DFT results

C22H18N4O6S2 (P21/c), +0.5% uniaxial strain along [100] by r2SCAN+D3(BJ)-ATM (remark: doubtful) => mean electron mass 4.95 m_e
monoclinic C₆H₄BrNO (P2₁/c), at 6 GPa by HSE06+D3 => mean electron mass 2.62 m_e
triclinic Au₂ClF₃ (P1̄) by PBEsol+D3 (remark: doubtful) => mean electron mass 0.99 m_e
rhombohedral NaSSeY (R3m) by r2SCAN => mean electron mass 0.54 m_e
monoclinic Ge₂SSe₅Sn (Cm) by SCAN+rVV10 (remark: doubtful) => mean electron mass 0.32 m_e
cubic C₄H₁₂Br₄FeAs (F4̄3m), at 3 GPa by HSEsol (remark: doubtful) => mean electron mass 2.55 m_e
ZrS3 (Cmcm), at 4.5 GPa by r2SCAN+D3(BJ) (remark: doubtful) => mean electron mass 0.79 m_e
orthorhombic C₂Cl₄N₃P (Cmcm) by rVV10 (remark: doubtful) => mean electron mass 3.62 m_e
triclinic As₄MgO₈ (P1̄) by PBEsol (remark: doubtful: it relaxed to a cell whose proportions differ from the given one's by over 8%) => mean electron mass 1.09 m_e
tetragonal cadmium diarsenide (I4₁22), +1.6% (100) biaxial strain by GLLB-SC => mean electron mass 0.20 m_e; vs experimental value: unstrained CdAs2 (I4122): electron mass = 0.2 m_e
monoclinic CaCd₂S₃ (C2/m) by HSE12 (remark: doubtful) => mean electron mass 0.41 m_e
monoclinic tetrathiafulvalene (C₆H₄S₄) by r2SCAN+rVV10 (remark: doubtful) => mean electron mass 1.30 m_e
YbI2 (Pnma) by r2SCAN => mean electron mass 0.50 m_e
rhombohedral HgK₄P₂ (R3̄m), +0.5% (112̄0) biaxial strain by r2SCAN => mean electron mass 0.31 m_e
orthorhombic C₅H₃I₂N (Fmm2), at 2 GPa by LDA => mean electron mass 0.70 m_e
triclinic C₈H₆N₂O₂S₄ (P1̄) by r2SCAN+D3(BJ) => mean electron mass 1.00 m_e
vacancy-ordered double perovskite Cs2PtCl6 (Fm-3m), +0.8% uniaxial strain along [110] by PBEsol (remark: doubtful) => mean electron mass 0.83 m_e
CS2 (Cmce), at 4 GPa by HSE06+D3(BJ) (remark: doubtful) => mean electron mass 0.53 m_e
Bi3SbS3 (P21/m) by PBEsol (remark: doubtful) => mean electron mass 0.26 m_e
CsAgAu2Se2 (C2/m), +0.8% biaxial strain in the (001) plane by r2SCAN => mean electron mass 0.37 m_e
orthorhombic C₁₃H₆F₃I₂N (P2₁2₁2₁), at 4 GPa by rVV10 (remark: doubtful: the cell isn't fully relaxed) => mean electron mass 3.33 m_e
monoclinic C₂H₆Zn (P2₁/c) by r2SCAN+D3(BJ) => mean electron mass 1.07 m_e
wurtzite beryllium selenide by HSE06 => mean electron mass 0.38 m_e
monoclinic As₅Ga₆P (C2) by GLLB-SC => mean electron mass 0.05 m_e
triclinic C₁₆H₄Cl₄N₄ (P1̄), +1% (010) biaxial strain, out-of-plane dimension fixed by r2SCAN+D3(BJ)-ATM (remark: doubtful) => mean electron mass 5.66 m_e
GaAl2N3 (Imm2) by PBEsol (remark: doubtful) => mean electron mass 0.26 m_e
rhombohedral Ag₂Cl₆KSb (R3) by PBEsol => mean electron mass 0.91 m_e
triclinic C₅₁H₃₃Cl₃O₄S₄ (P1), at 2 GPa by r2SCAN+D3(BJ)-ATM (remark: doubtful: the cell isn't fully relaxed) => mean electron mass 4.98 m_e
hexagonal HgPbTe₂ (P6₃mc) by LDA => mean electron mass 0.11 m_e
chloranil (C₆Cl₄O₂) by r2SCAN+rVV10 (remark: doubtful) => mean electron mass 3.53 m_e
monoclinic O₆Si₂Ti (C2), uniaxial strain ∥ [010]: +2.4% by PBEsol (remark: doubtful) => mean electron mass 4.60 m_e
low cristobalite (silicon(IV) oxide), strained +4.5% in shear between [001] and [110] by PBEsol => mean electron mass 0.54 m_e; vs experimental value: SiO2 (amorphous): electron mass = 0.5 m_e (film, tunnelling effective mass, thermally grown thin oxide, Fowler-Nordheim tunnelling)